Computed values

gaseous GeCl2(thf), name: dichloro(tetrahydrofuran)germanium by G0W0@ωB97X-D3(BJ)//ωB97X-D3(BJ) (remark: not checked against measurements) => binding energy of occupied level 18 (counted from the highest, with levels of like energy grouped) 20.6 eV, binding energy of occupied level 19 (counted from the highest, with levels of like energy grouped) 20.7 eV, binding energy of occupied level 20 (counted from the highest, with levels of like energy grouped) 23.9 eV, binding energy of occupied level 21 (counted from the highest, with levels of like energy grouped) 24.3 eV, binding energy of occupied level 22 (counted from the highest, with levels of like energy grouped) 24.4 eV, binding energy of occupied level 23 (counted from the highest, with levels of like energy grouped) 25.9 eV
gaseous SiMe3(NiPr2), name: (diisopropylamino)trimethylsilane by G0W0@ωB97X-D3(BJ)//ωB97X-D3(BJ) (remark: not checked against measurements) => binding energy of occupied level 18 (counted from the highest, with levels of like energy grouped) 21.9 eV, binding energy of occupied level 19 (counted from the highest, with levels of like energy grouped) 22.5 eV, binding energy of occupied level 20 (counted from the highest, with levels of like energy grouped) 23.3 eV, binding energy of occupied level 21 (counted from the highest, with levels of like energy grouped) 24.8 eV, binding energy of occupied level 22 (counted from the highest, with levels of like energy grouped) 27.5 eV
gaseous n-C3F7OCH3, name: heptafluoropropyl methyl ether by G0W0@ωB97X-D3(BJ)//ωB97X-D3(BJ) (remark: not checked against measurements) => binding energy of occupied level 18 (counted from the highest, with levels of like energy grouped) 26.6 eV, binding energy of occupied level 19 (counted from the highest, with levels of like energy grouped) 34.0 eV, binding energy of occupied level 20 (counted from the highest, with levels of like energy grouped) 38.8 eV, binding energy of occupied level 22 (counted from the highest, with levels of like energy grouped) 40.3 eV